Simulation summary

We ran transition-state theory on optB88-vdW//r2SCAN+rVV10 on the reaction Hf(NMe2)4 → HfC6H18N3* + C2H6N* (Hf(NMe2)4 = tetrakis(dimethylamido)hafnium) at a full inhibitor layer of butanethiol (bound by BuSH → C4H9S* + ½ H2; 5.0 per nm²), less one molecule per cell, on Mo(110) surface covered by half a monolayer of oxygen on triply coordinated sites in a (2×1) pattern (1.82 nm² cell, gas at 10 Pa) (remark: not checked against measurements; from a constrained structure, not a true saddle; the final products' energy is unknown; the inhibitors move aside, over an unknown barrier; the reference layer relaxed to a lower form; with estimated vibrations) and found that its log10(r_net / s⁻¹) per site at 150 °C, competing reactions neglected is -33.6, its log10(r_net / s⁻¹) per site at 250 °C, competing reactions neglected is -28.7 and its log10(r_net / s⁻¹) per site at 350 °C, competing reactions neglected is -25.2.

When the reaction Si(OH)(OtBu)3 → Si(OtBu)3* + OH* (Si(OH)(OtBu)3 = tris(tert-butoxy)(hydroxy)silane) at a full inhibitor layer of aniline (bound by aniline → C6H6N* + ½ H2; 2.7 per nm²) on bare tungsten(110) (1.48 nm² cell, gas at 10 Pa) is calculated with transition-state theory on optB88-vdW//r2SCAN+rVV10 (remark: not checked against measurements; from a constrained structure, not a true saddle; the product can fall back, so it assumes a further step that takes 1 s; with estimated vibrations), the log10(r_net / s⁻¹) per site at 150 °C, competing reactions neglected is -8.5, the log10(r_net / s⁻¹) per site at 250 °C, competing reactions neglected is -8.6 and the log10(r_net / s⁻¹) per site at 350 °C, competing reactions neglected is -9.9.